formula & case & method & remark & thermochemical threshold energy at 0 K [eV] \\
\hline
OH⁻ formation via C atom loss upon electron attachment to gas-phase C(OH) & - & CCSD(T)//ωB97X-D3(BJ) & not checked against measurements & 3.66 \\
the gas-phase dissociative ionization e⁻ + ZrCp(NH2) → Zr(NH2)⁺ + Cp + 2 e⁻ & - & B2GP-PLYP-D3(BJ)//ωB97X-D3(BJ) & not checked against measurements & 10.70 \\
gas-phase DEA reaction TiCl(NH$_2$)$_3$ + e⁻ → Ti(NH$_2$)$_3$⁻ + Cl & - & PBE0-D3(BJ)//ωB97X-D3(BJ) & not checked against measurements; a ground state's spin is unsure & 4.68 \\
the gas-phase dissociative electron attachment e⁻ + W(NtBu)(NMe2) → W(NMe2) + NtBu⁻ & - & ωB97M-V//ωB97X-D3(BJ) & not checked against measurements; far from the other functionals; a ground state's spin is unsure & 4.83 \\
gas-phase dissociative electron attachment e⁻ + SeCl(NMe2) → Se(NMe2) + Cl⁻ & - & PBE0-D3(BJ)//ωB97X-D3(BJ) & not checked against measurements & -0.95 \\
the gas-phase ion-pair formation e⁻ + CHF2CH2 → C2H3F⁺ + F⁻ + e⁻ & parent molecule: 2,2-difluoroethyl radical & B2GP-PLYP-D3(BJ)//ωB97X-D3(BJ) & not checked against measurements & 9.03 \\
the gas-phase dissociative electron attachment e⁻ + CFClBr → CClBr⁻ + F & - & B2GP-PLYP-D3(BJ)//ωB97X-D3(BJ) & not checked against measurements & 2.41 \\
gas-phase DEA reaction e⁻ + AuF → Au⁻ + F & - & ωB97M-V//ωB97X-D3(BJ) & not checked against measurements; unsure, as CCSD(T) disagrees & 1.20 \\
the gas-phase dissociative electron attachment e⁻ + ScCl3(PH3) → ScCl2(PH3)⁻ + Cl & - & r²SCAN-D4//ωB97X-D3(BJ) & not checked against measurements; a ground state's spin is unsure & 4.34 \\
electron ionization of gaseous Ni(CO)(N$_2$) with neutral loss of Ni(CO) to leave N$_2$⁺ and 2 free electrons & - & PBE0-D3(BJ)//ωB97X-D3(BJ) & not checked against measurements & 16.96 \\
dissociative electron capture by gaseous AlHCl$_2$ to give AlHCl + Cl⁻ & - & B2GP-PLYP-D3(BJ)//ωB97X-D3(BJ) & not checked against measurements & 1.49 \\
gas-phase dissociative electron attachment e⁻ + PhNO2 → C6H4NO2⁻ (SMILES O=[N+]([O-])c1[c]cccc1) + H & parent molecule: nitrobenzene & PBE0-D3(BJ)//ωB97X-D3(BJ) & not checked against measurements & 2.89 \\
gas-phase dissociative electron attachment e⁻ + ZnEt(NHtBu) → Zn(NHtBu) + C2H5⁻ & - & r²SCAN-D4//ωB97X-D3(BJ) & not checked against measurements & 3.17 \\
gas-phase dissociative electron attachment e⁻ + GaF3(NHMe2) → GaF2(NHMe2) + F⁻ & - & PBE0-D3(BJ)//ωB97X-D3(BJ) & not checked against measurements & 2.30 \\
the gas-phase dissociative ionization e⁻ + AlMe(vinyl) → AlMe⁺ + C2H3 + 2 e⁻ & - & r²SCAN-D4//ωB97X-D3(BJ) & not checked against measurements & 9.90 \\
dissociative electron ionisation of an isolated RuH$_4$ molecule giving neutral RuH$_3$, H⁺ and 2 outgoing electrons & - & B2GP-PLYP-D3(BJ)//ωB97X-D3(BJ) & not checked against measurements & 16.52 \\
gas-phase dissociative ionization e⁻ + Si(NH2)(OMe)3 → Si(NH2)(OMe)2 + OCH3⁺ (rearranged) + 2 e⁻ & - & PBE0-D3(BJ)//ωB97X-D3(BJ) & not checked against measurements & 12.34 \\
gas-phase dissociative ionization e⁻ + Sb(vinyl)Cl2 → SbCl2⁺ + C2H3 + 2 e⁻ & - & CCSD(T)//ωB97X-D3(BJ) & not checked against measurements & 11.11 \\
gas-phase electron-impact dissociative ionization e + InFI → InI⁺ + F + 2e & - & ωB97M-V//ωB97X-D3(BJ) & not checked against measurements & 11.65 \\
gas-phase dissociative ionization e⁻ + CrO2H(OiPr) → Cr(O)H(OiPr)⁺ + O + 2 e⁻ & - & PBE0-D3(BJ)//ωB97X-D3(BJ) & not checked against measurements; the double hybrid and the other functionals disagree & 13.25 \\
gas-phase dissociative ionization e⁻ + ScMe → Sc⁺ + CH3 + 2 e⁻ & - & B2GP-PLYP-D3(BJ)//ωB97X-D3(BJ) & not checked against measurements & 8.65 \\
the gas-phase dissociative ionization e⁻ + AcOMe → CH3C(O)OCH2 + H⁺ + 2 e⁻ & parent molecule: methyl acetate & ωB97M-V//ωB97X-D3(BJ) & a structure keeps a stray imaginary mode & 17.62 \\
the gas-phase dissociative electron attachment e⁻ + TaH2F2 → TaH2F⁻ + F & - & ωB97M-V//ωB97X-D3(BJ) & not checked against measurements; a ground state's spin is unsure & 6.03 \\
dissociative electron capture by gaseous AlH$_2$(NiPr$_2$) to give AlH(NiPr$_2$) + H⁻ & - & ωB97M-V//ωB97X-D3(BJ) & not checked against measurements & 2.97 \\
the gas-phase ion-pair formation e⁻ + CH3Cl → CH3⁺ + Cl⁻ + e⁻ & - & B2GP-PLYP-D3(BJ)//ωB97X-D3(BJ) & not checked against measurements & 9.70 \\
dissociative electron ionisation of an isolated BF$_2$(OH$_2$) molecule giving neutral BF(OH$_2$), F⁺ and 2 outgoing electrons & - & ωB97M-V//ωB97X-D3(BJ) & not checked against measurements; a ligand is only loosely held, with no true bond & 22.33 \\
gas-phase dissociative electron attachment e⁻ + InMeI → InI⁻ + CH3 & - & ωB97M-V//ωB97X-D3(BJ) & not checked against measurements & 0.02 \\
reaction RuBr$_2$(CO)$_3$(g) + e⁻ → RuBr(CO)$_3$⁺(g) + Br⁻(g) + e⁻ & - & r²SCAN-D4//ωB97X-D3(BJ) & not checked against measurements & 7.26 \\
reaction InH$_2$I(g) + e⁻ → InH$_2$⁺(g) + I⁻(g) + e⁻ & - & r²SCAN-D4//ωB97X-D3(BJ) & not checked against measurements & 6.82 \\
gas-phase dissociative ionization e⁻ + Ga(OMe)3 → Ga(OMe)2⁺ + OCH3 + 2 e⁻ & - & B2GP-PLYP-D3(BJ)//ωB97X-D3(BJ) & not checked against measurements & 11.06 \\
gas-phase dissociative electron attachment e⁻ + AlH2(NMe3) → AlH(NMe3) + H⁻ & - & B2GP-PLYP-D3(BJ)//ωB97X-D3(BJ) & not checked against measurements & 2.00 \\
reaction RhCl(CO)$_3$(g) + e⁻ → Rh(CO)$_3$⁺(g) + Cl⁻(g) + e⁻ & - & B2GP-PLYP-D3(BJ)//ωB97X-D3(BJ) & not checked against measurements & 7.70 \\